DFT results

amorphous-phase La2Si2O7, one He atom, at one cell's bottleneck, in a ring of 3 La, 2 Si and 5 O atoms, centred 1.85 Å from the nearest atom of the undisturbed glass, closest contact He to O 2.20 Å by transition-state theory on r²SCAN+rVV10 (remark: not checked against measurements; a learned potential made the glass; uncertain by an order of magnitude or more; a real film may be far more permeable) → log10 of the permeability in mol/(m s Pa) (that cell's, dilute gas, 25 °C) -23.7, log10 of the permeability in mol/(m s Pa) (that cell's, dilute gas, 200 °C) -19.8, log10 of the permeability in mol/(m s Pa) (that cell's, dilute gas, 400 °C) -17.9, log10 of the permeability in mol/(m s Pa) (that cell's, dilute gas, 900 °C) -15.9